compound & space group & system & method & remark & surface energy [J/m²] \\
\hline
ordered GaP$_{0.4}$As$_{0.4}$Sb$_{0.2}$ & C2, #5 & (100) slab, film thickness 8.9 Å & DFT-HSE06 & doubtful: it includes the strain energy of another functional's geometry & 1.0 \\
PbTe$_{3}$ & P4/nmm, #129 & (100) slab, film thickness 8.9 Å & r²SCAN+rVV10 & doubtful: it includes the strain energy of another functional's geometry & 0.3 \\
K$_{2}$PdTe$_{2}$ & Immm, #71 & (100) slab, film thickness 10.0 Å & HISS & doubtful: it includes the strain energy of another functional's geometry & 0.6 \\
IrPdSi$_{2}$ & Pmc2$_{1}$, #26 & (010) slab, film thickness 12.1 Å & MACE-MPA-0 (machine-learned potential) & - & 1.8 \\
Au$_{2}$CuSn$_{4}$ & C2/m, #12 & (110) slab, film thickness 7.7 Å & DFT-PBEsol & - & 0.7 \\
Ir$_{3}$PtAl$_{4}$ & P4/mmm, #123 & (110) slab, film thickness 10.3 Å & DFT-HSE06 & doubtful: it includes the strain energy of another functional's geometry & 2.3 \\
SrYAuSe3 & P21/m & (010) surface, 6.1 Å film & DFT-HSE06 & - & 0.7 \\
Ti$_{2}$Ta & P6/mmm, #191 & (10$\bar{1}$1) slab, film thickness 11.3 Å & DFT-HSE06 & doubtful: it includes the strain energy of another functional's geometry & 2.5 \\
KAuSe & Cmcm & (010) surface, 4.1 Å film & DFT-r2SCAN & - & 0.3 \\
Hf$_{2}$CuSi$_{4}$ & Cmcm, #63 & (001) slab, film thickness 9.1 Å & PET-OMAD-S (machine-learned potential) & - & 1.9 \\
WRhPt & I4mm & (110) surface, 3.9 Å film & DFT (LDA) & doubtful: it includes the strain energy of another functional's geometry & 3.2 \\
In$_{4}$SnTe$_{5}$ & I4/mmm, #139 & (110) slab, film thickness 12.4 Å & r²SCAN+SOC & doubtful: it includes the strain energy of another functional's geometry & 0.2 \\
TiSiO4 & P-421m & (001) surface, 11.4 Å film & DFT-HSE06 & - & 2.3 \\
Ti3Mo2 & R-3m & (0001) surface, 13.7 Å film & MACE-MPA-0 (machine-learned potential) & - & 2.1 \\
HfPdZn4 & P4/mmm & (110) surface, 10.6 Å film & r²SCAN+SOC & doubtful: it includes the strain energy of another functional's geometry & 1.4 \\
MoNi$_{2}$Si$_{2}$ & P4/mbm, #127 & (100) slab, film thickness 10.1 Å & DFT-HSE06 & doubtful: it includes the strain energy of another functional's geometry & 2.6 \\
FePt & C2/m, #12 & (100) slab, film thickness 13.0 Å & CHGNet 0.3.0 (machine-learned potential) & - & 0.7 \\
TiVN & P4/nmm, #129 & (100) slab, film thickness 7.5 Å & SevenNet-l3i5 (machine-learned potential) & - & 2.6 \\
InAu$_{7}$Ge$_{2}$ & I4/mmm, #139 & (100) slab, film thickness 6.5 Å & DFT-HSE06 & doubtful: it includes the strain energy of another functional's geometry & 0.7 \\
V$_{3}$PtN & C2/m, #12 & (100) slab, film thickness 13.2 Å & DFT-HSE06 & doubtful: it includes the strain energy of another functional's geometry & 2.7 \\
PdAu$_{4}$Ag$_{3}$ & I4/mmm, #139 & (100) slab, film thickness 8.1 Å & DFT-PBEsol & - & 1.3 \\
LuTlS$_{2}$ & R$\bar{3}$m, #166 & (11$\bar{2}$0) slab, film thickness 3.9 Å & DFT-HSE06 & - & 0.5 \\
Al$_{2}$SSe$_{2}$ & Imm2, #44 & (100) slab, film thickness 11.4 Å & DFT-r2SCAN & - & 0.5 \\
CdZn3Se2Te2 & Cm & (010) surface, 10.5 Å film & DFT-HSE06 & - & 0.2 \\
TiRh2Al3 & P4/mmm & (110) surface, 4.2 Å film & r²SCAN+SOC & - & 1.9 \\
PtAl$_{4}$Si & R$\bar{3}$m, #166 & (10$\bar{1}$0) slab, film thickness 4.9 Å & N12 & doubtful: it includes the strain energy of another functional's geometry & 1.4 \\
IrPt$_{3}$Ni$_{3}$ & R$\bar{3}$, #148 & (0001) slab, film thickness 8.6 Å & DFT-HSE06 & doubtful: it includes the strain energy of another functional's geometry & 1.5 \\
BaCdS2 & Pnma & (001) surface, 6.9 Å film & HISS & doubtful: it includes the strain energy of another functional's geometry & 0.5 \\
MnAl & Pmma & (100) surface, 14.9 Å film & DFT-PBEsol & - & 1.9 \\
Sc$_{2}$AlN$_{3}$ & P2$_{1}$/m, #11 & (100) slab, film thickness 10.6 Å & PET-MAD-S 1.6 (machine-learned potential) & - & 3.8 \\
ScSeS & C2/m, #12 & (001) slab, film thickness 15.1 Å & DFT-r2SCAN & - & 0.4 \\
TaSi2C3 & Cmc21 & (110) surface, 14.8 Å film & PET-OMat-S (machine-learned potential) & - & 2.2 \\